{"compound": "α-cristobalite SiO₂(101) surface with a coverage of 4.9 F/nm²", "system": "etch step (*O)3SiF + Cl(g) → (*O)2SiClF + *O• (Cl• breaking the Si-O back bond, from the Si side), simulation box with 1.63 nm² in-plane area", "method": "r²SCAN+rVV10", "remark": "so low a frequency is only rough", "lower bound for the imaginary wavenumber at the transition state [1/cm]": 188}